V4InAl in P4/mmm
functional: r2SCAN
V$_{zz}$ at the In nucleus: -9.62 ×10²¹ V/m²
asymmetry parameter η of the In EFG tensor: 0.00
magnitude of the In quadrupole coupling constant: 180 MHz
position of the highest-frequency peak in the indium NQR spectrum: 29.9 MHz
V$_{zz}$ at the Al nucleus: -2.33 ×10²¹ V/m²
asymmetry parameter η of the Al EFG tensor: 0.00